Computed values

At the HSE06@PBE level, Al₁₂P₉Sb₂As (#8) shows a calculated energy gap of 1.17 eV.
At the DFT (r2SCAN) level, the (112̄0) surface plane of Al₂CS (#160) (6.9 Å film) (remark: doubtful: it includes the strain energy of another functional's geometry) shows a surface energy per unit area of 1.33 J m⁻².
At the hybrid DFT (HSE06) level, a sheet of BN shows a VBM depth below vacuum of 6.62 eV.
At the DFT-PBE level, the (112̄0) surface plane of GeSiCSn (#160) (9.4 Å film) shows a mean nearest-neighbour (NN) spacing of 2.070 Å, a vertical distance between the film's topmost and bottommost nuclei of 8.642 Å and a shortest nearest-neighbor distance of 1.772 Å.